{"formula": "InGaZnO4 (amorphous, quench rate = 3 K/ps)", "case": "Ga atom (bonded to 4 O; to 5 O without the defect; 2.98 Å from the defect) at an O vacancy holding one H (charge -1; as H on metal; the missing O was bonded to 1 Ga and 2 Zn; nearest metals Ga at 1.8 Å, Zn at 2.0 Å, Zn at 2.7 Å, Ga at 3.0 Å and Ga at 3.3 Å)", "xc": "r2SCAN", "remark": "such values missed their lab check; a learned potential made the glass; metals trap two of the electrons, and in HSE06 such forms are almost never as stable as charge +1; includes a lasting rearrangement of the glass; the sign means little, as η is near 1", "gallium-71 quadrupolar coupling C_Q [MHz]": -17.9, "η (EFG)": 0.91}
{"formula": "hydroxylated (101) face of α-cristobalite (SiO2) bearing 4.9 Q³ silanols per nm²", "case": "etch step (*O)2SiF2 + HBr(g) → (*O)SiBrF2 + *OH (HBr breaking the Si-O back bond; once the site has reacted with 1 HF), A_cell = 1.63 nm²", "xc": "r2SCAN+rVV10", "vacuum-aligned HOMO level of the starting slab [eV]": -8.20, "energy of the lowest unoccupied state of the initial slab, referenced to vacuum [eV]": -1.59, "Δμ_⊥ per cell (initial surface → TS, outward positive) [e Å]": -0.30}